- hexagonal diamond silicon: GGA-PBEsol energy relative to the diamond structure 9.72 meV/atom